{"formula": "trigonal Au3AsS3", "sg": "P-3m1", "xc": "r2SCAN+rVV10", "magnetization M [Bohr magnetons per atom]": 0.00}
{"formula": "monoclinic RbTlGa2Te3", "sg": "C2/m", "case": "(131) facet", "xc": "r2SCAN+rVV10", "γ_surf [J m-2]": 0.31}
{"formula": "half-Heusler MgCuSn", "xc": "r2SCAN", "width of the transparency window above the lowest plasmon [eV]": 0.02, "hyperbolic bandwidth [eV]": 0.00, "CIELAB chroma": 39, "CIE L*": 55, "colour coordinate a*": 24, "CIELAB yellow-blue coordinate b*": -31}
{"formula": "rhombohedral Cs28HgZn7P14", "sg": "R3", "xc": "HSE06", "magnetization M [Bohr magnetons per atom]": 0.00}
{"formula": "orthorhombic TbPdSn", "sg": "Pnma", "xc": "r2SCAN", "G-modulus [GPa]": 41, "E [GPa]": 108}
{"formula": "Tb2Au2Sn", "sg": "P4/mbm", "xc": "r2SCAN", "hyperbolic bandwidth [eV]": 0.00, "CIELAB chroma": 5, "CIE L*": 82, "colour coordinate a*": 0.00, "CIELAB yellow-blue coordinate b*": 5, "lowest plasma energy ħω_p over all polarisations [eV]": 3.16}
{"formula": "triclinic CuCd3AlTe5", "sg": "P1", "xc": "r2SCAN+rVV10", "bulk modulus B0 [GPa]": 48}
{"formula": "CrWO4", "sg": "P-1", "xc": "HSE06", "computed energy band gap [eV]": 1.47}
{"formula": "rhombohedral ScHfIrPtSb2", "sg": "R3m", "xc": "r2SCAN+rVV10", "E_f [eV atom⁻¹]": -1.15}
{"formula": "cubic Lu2CdO4", "sg": "Fd-3m", "xc": "r2SCAN", "cell volume per atom [Å^3/atom]": 14.6}
{"formula": "monoclinic Be2AlF7", "sg": "C2", "xc": "r2SCAN", "high-frequency dielectric constant ε∞ (r2SCAN)": 1.89}
{"formula": "ScTi2B4C", "sg": "R-3m", "xc": "r2SCAN", "phonon-limited resistivity at 300 K along the most conductive direction (r2SCAN) [μΩ·cm]": 9.03, "ratio of the largest to the smallest principal resistivity calculated with r2SCAN": 1.27, "Ziman resistivity ρe-ph at T = 77 K (r²SCAN) [μΩ·cm]": 0.23, "phonon-limited (1/ρ)(dρ/dT) at T = 300 K from r2SCAN [% per K]": 0.563, "Drude relaxation time at 300 K [fs]": 27.3, "ħω_p (r²SCAN) [eV]": 4.29}
{"formula": "LiAgBeSiTe4", "sg": "I-4", "xc": "r2SCAN+rVV10", "G-modulus [GPa]": 17, "E [GPa]": 46}
{"formula": "monoclinic ZrSeS2", "sg": "P21/m", "case": "(001) facet", "xc": "r2SCAN+rVV10", "IP [eV]": 5.94}
{"formula": "hexagonal HfN", "sg": "P63/mmc", "xc": "r2SCAN", "density ρ [g/cc]": 13.55, "E_coh [eV atom⁻¹]": 7.34, "Fermi-level density of states [per eV per atom]": 0.167, "experiment": "HfN (Fm-3m): cohesive energy = 371 kcal/mol; HfN (cubic, Fm-3m): density = 13.9 g/cm³"}
{"formula": "cubic V3W", "sg": "Fm-3m", "case": "(100) facet", "xc": "r2SCAN", "γ_surf [J m-2]": 2.91}
{"formula": "Be4SeS3", "sg": "I-42m", "case": "temperature: 300", "xc": "HSE06", "HSE06 BTE lattice thermal conductivity κL in the best-conducting direction at 300 K [W/m-K]": 71.43, "average lattice thermal conductivity without isotope scattering at 300 K from the Boltzmann transport equation using HSE06 [W/m-K]": 82.86, "relative contribution of four-phonon processes to the scattering of heat-carrying modes at 300 K, from the Boltzmann transport equation with HSE06 [%]": 3.5, "phonon mean free path at which the normalized cumulative κL reaches 0.5 (BTE with HSE06, T = 300 K) [nm]": 286.7, "κ_lat (a axis, 300 K, HSE06 BTE) [W/m-K]": 66.85, "lattice thermal conductivity κb at 300 K from HSE06 BTE calculations [W/m-K]": 66.85}
{"formula": "tetragonal Cu2HfO4", "sg": "I41/a", "xc": "r2SCAN+U", "remark": "the magnetic order is undecided", "magnetization M [Bohr magnetons per atom]": 0.00}
{"formula": "tetragonal W12Si23Bi4As", "sg": "P4/nmm", "xc": "r2SCAN", "density ρ [g/cc]": 10.02, "ΔE vs. competing phases [meV/atom]": 24, "E_coh [eV atom⁻¹]": 5.62, "Fermi-level density of states [per eV per atom]": 0.17}
{"formula": "trigonal Ta3C2", "sg": "P-3m1", "xc": "symmetry alone (an inversion centre)", "average spin splitting at the Fermi level (r2SCAN) [meV]": 0.000}
{"formula": "CH", "sg": "P-3m1", "xc": "r2SCAN+rVV10", "E_f [eV atom⁻¹]": -0.12}
{"formula": "tetragonal BeCl2", "sg": "P-4m2", "xc": "r2SCAN+rVV10", "density ρ [g/cc]": 2.28, "ΔE vs. competing phases [meV/atom]": 29, "E_coh [eV atom⁻¹]": 3.85, "experiment": "BeCl2 (phase not stated): density = 1.9 g/cm³ (specific gravity), cohesive energy = 245.4 kcal/mol, or 3.547 eV per atom (298 K)"}
{"formula": "hexagonal Sc3BeB5", "sg": "P-62m", "xc": "r2SCAN", "G-modulus [GPa]": 168, "E [GPa]": 381}
{"formula": "orthorhombic Pb3MoO6", "sg": "Cmc21", "xc": "HSE06", "E_f [eV atom⁻¹]": -1.47}
{"formula": "monoclinic Tl2LaSbS4", "sg": "C2", "xc": "HSE06", "computed lowest direct bandgap [eV]": 1.73}
{"formula": "cubic V2RuSi", "sg": "F-43m", "xc": "r2SCAN", "density ρ [g/cc]": 7.36, "ΔE vs. competing phases [meV/atom]": 87, "E_coh [eV atom⁻¹]": 5.63, "Fermi-level density of states [per eV per atom]": 0.56}
{"formula": "rhombohedral RhIr3Sb4Se4", "sg": "R3", "xc": "r2SCAN with the gap of HSE06, with independent particles", "extinction coefficient k of the film at 365 nm": 2.51, "thin-film refractive index (n) at λ = 365 nm": 4.10}
{"formula": "NiO", "sg": "Fm-3m", "case": "temperature: 300, mass of: O, mass: 4.0", "xc": "Boltzmann equation in the hybrid HSE06, with O's mass set to 4", "remark": "without scattering by spins", "average lattice thermal conductivity at 300 K from the Boltzmann transport equation (HSE06, mass of one element changed) [W/m-K]": 84.98, "lattice thermal conductivity along the most conductive direction at 300 K from the Boltzmann transport equation (HSE06, atomic mass of one element changed) [W/m-K]": 84.98, "lowest directional κL at 300 K from the HSE06 phonon Boltzmann transport equation with one element's mass modified [W/m-K]": 84.98, "κL,max/κL,min at 300 K (HSE06 phonon BTE, mass of one element altered)": 1.00, "HSE06-BTE mean phonon thermal conductivity κph at 300 K with no isotope disorder and the mass of one element substituted [W/m-K]": 115.56, "a-axis phonon thermal conductivity κph at T = 300 K from HSE06 Boltzmann transport with one element's mass artificially changed [W/m-K]": 84.98}
{"formula": "tetragonal SiP", "sg": "I4/m", "case": "temperature: 300, carriers: holes, doping: 19", "xc": "AMSET in r2SCAN", "μh (AMSET, 300 K) [cm²/(V s)]": 370, "p-type Seebeck coefficient S (10¹⁹ cm⁻³, 300 K, AMSET) [μV/K]": 290, "maximum p-type power factor at 300 K from AMSET [μW/(cm K²)]": 17.5}
{"formula": "triclinic TlBiNiMnO6", "sg": "P-1", "xc": "r2SCAN+U", "computed lowest direct bandgap [eV]": 1.41}
{"formula": "hexagonal ScTi2", "sg": "P6/mmm", "xc": "r2SCAN", "largest site-resolved magnetic moment [μB]": 0.64, "saturation magnetization [T]": 0.00, "Fermi-level spin polarization magnitude [%]": 0.00, "energetic preference for ferromagnetism over the lowest-lying alternative ordering [meV per magnetic atom]": -28}
{"formula": "CsAsS", "sg": "C2/m", "xc": "HSE06+D3", "E_f [eV atom⁻¹]": -0.69}